Simulation summary

| formula | symmetry | theory | result |
|---|---|---|---|
| SnZr<sub>3</sub>S<sub>8</sub> | P-3m1 | optB86b-vdW | D(E) averaged from about 0.4 eV below to about 0.4 eV above E<sub>F</sub> 0.115 states/eV per atom |
| InTi<sub>2</sub>N<sub>3</sub> | P-3m1 | PBEsol | lowest zone-center optical phonon frequency (negative if imaginary) 129.3 cm-1 |